DFT results

[vdW-DF-cx] orthorhombic LaAuZn2Si (Imm2): density of states N(E) averaged over approximately E_F ± 0.2 eV = 0.356 states/eV per atom
[BEEF-vdW] tetragonal Hg2Cd2S3Se (P4/mmm), fixed Pb2Cd2S3Se cell: density of states N(E) averaged over approximately E_F ± 0.2 eV = 0.322 states/eV per atom
[vdW-DF3-opt2] monoclinic Sc2Mn2Ga2C (C2/m): density of states N(E) averaged over approximately E_F ± 0.2 eV = 0.588 states/eV per atom
[PBEsol] tetragonal LuInAl2O6 (P4/mmm), fixed LuBiAl2O6 cell: density of states N(E) averaged over approximately E_F ± 0.2 eV = 0.118 states/eV per atom
[PBEsol] rhombohedral Al5N3PAs (R3m), at 15 GPa: density of states N(E) averaged over approximately E_F ± 0.2 eV = 0.179 states/eV per atom
[r2SCAN+rVV10] tetragonal Nb2Co3Al (P4/mmm), +4.5% biaxial strain parallel to (110): density of states N(E) averaged over approximately E_F ± 0.2 eV = 0.850 states/eV per atom
[LDA] Pd5SnTe2 (I4/mmm), -1% biaxial strain in the (001) plane: density of states N(E) averaged over approximately E_F ± 0.2 eV = 0.334 states/eV per atom
[rSCAN] tetragonal Ba2CoAuN (P4/mmm), +1% biaxial strain parallel to (001): density of states N(E) averaged over approximately E_F ± 0.2 eV = 0.459 states/eV per atom
[PBEsol] orthorhombic Ba2ZnPBi (Cmc2_1), fixed Ba2ZnAsBi cell: density of states N(E) averaged over approximately E_F ± 0.2 eV = 0.279 states/eV per atom
[HSE06] orthorhombic Zr3AlS (Cmcm): density of states N(E) averaged over approximately E_F ± 0.2 eV = 0.468 states/eV per atom
[rev-vdW-DF2] CoNiCuAl (P4mm): density of states N(E) averaged over approximately E_F ± 0.2 eV = 0.901 states/eV per atom, average Fermi velocity = 2.416 10⁵ m/s, spin polarization near the Fermi level = -52.79 %, max. atomic spin moment m_s = 1.443 μB
[HISS] monoclinic Y2Mn2Ga2B (C2/m), -0.5% biaxial strain parallel to (100) (remark: doubtful: it relaxed to a cell whose proportions differ from the given one's by over 8%): density of states N(E) averaged over approximately E_F ± 0.2 eV = 0.263 states/eV per atom, strain energy = 0.612 meV/atom, average of the two in-plane principal stresses (tension taken as positive) = -1.004 GPa
[LDA] TaZnIn2 (P4/mmm): density of states N(E) averaged over approximately E_F ± 0.2 eV = 0.659 states/eV per atom, average Fermi velocity = 4.931 10⁵ m/s
[MS-B86bl] tetragonal ordered Co2Ge0.5Si0.5 (P4/mmm): density of states N(E) averaged over approximately E_F ± 0.2 eV = 1.007 states/eV per atom, spin polarization near the Fermi level = -53.49 %, max. atomic spin moment m_s = 0.552 μB
[PBEsol+SOC] CrIr2Co (Pmmn): density of states N(E) averaged over approximately E_F ± 0.2 eV = 0.959 states/eV per atom
[TASK] cubic LaPd3B (Pm-3m), fixed EuPd3B cell: density of states N(E) averaged over approximately E_F ± 0.2 eV = 0.724 states/eV per atom